Computed values

Task: estimate the r2SCAN+rVV10 result for BaAl2S4 (space group Cccm).
Answer: rms atomic displacement of barium per Cartesian direction at 298 K 0.113 Å, rms atomic displacement of aluminum per Cartesian direction at 298 K 0.101 Å and rms atomic displacement of sulfur per Cartesian direction at 298 K 0.106 Å

Q: What does HSE06 + SOC give for positive charge carriers (holes) in AgO8P2Sb (space group P-3, #147)?
A: The largest ratio of power factor to scattering time at 300 K is 7.4 ×10¹⁰ W/(m K² s), the largest ratio of power factor to scattering time at 600 K is 18 ×10¹⁰ W/(m K² s) and the largest ratio of power factor to scattering time at 900 K is 23 ×10¹⁰ W/(m K² s).

Task: estimate the DFT (r2SCAN) result for arsenic pentoxide (As2O5) (space group P212121, #19) (T = 300 K).
Answer: phonon frequency at 50% of cumulative κ_lat (grain size 100 nm) 100 cm^-1 and phonon frequency at 90% of cumulative κ_lat (grain size 100 nm) 239 cm^-1

Q: What does r2SCAN+U+rVV10 give for nickel dioxide (NiO2) (space group R-3m, #166)?
A: The isochoric specific heat capacity (298 K) is 0.529 J/(g K).